First-principles data

formula; space group; system; theory; remark; result; experiment
PbSi4O9; C2, no. 5; -; GGA-PBEsol; -; static dielectric constant 12.9; -
LaFe2Ga; P63/mmc, no. 194; -; GGA-PBEsol; -; formation energy -0.16 eV/atom; -
Ca2RuPdZn; Imm2, no. 44; -; vdW-DF2; doubtful: it includes the strain energy of another functional's geometry; formation energy -0.54 eV/atom; -
Cd4S2SeTe; I-42m; -; r²SCAN; -; formation energy -0.71 eV/atom; -
HfTiV2Pd12; I4/mmm, no. 139; -; r²SCAN; -; "density of states within about 0.4 eV of the Fermi level 0.479 states/eV per atom; largest spin moment on one atom 1.706 μB"; -
IrCo8; I4/mmm, no. 139; -; PET-OMat-S (machine-learned potential); -; bulk modulus 165 GPa; -
GeS2; P42/nmc, no. 137; -; HSE06+D3; -; theoretical band gap 2.39 eV; GeS2 (phase not stated): band gap = 3.4 eV
Sr2ZrPt3Sb4; P-4m2, no. 115; ε_biax = -2.4% in the (001) plane; TM; doubtful; energy relative to the unstrained cell 8.751 meV/atom; -
GeTe3; P4/mmm, no. 123; -; r2SCAN+SOC; doubtful; density of states within about 0.2 eV of the Fermi level 0.396 states/eV per atom; -
KScTe2; R-3m, no. 166; in the RbScTe2 lattice; GGA-PBEsol; -; bulk modulus 26 GPa; -
Ca2AlTaO6; Fm-3m; on the lattice of Sr2AlTaO6; mBJ; doubtful; hole mass (harmonic mean over directions) 1.341 m_e; -
Zr2V2CN3; Cmmm; -; GGA-PBEsol; -; density of states within about 0.2 eV of the Fermi level 0.537 states/eV per atom; -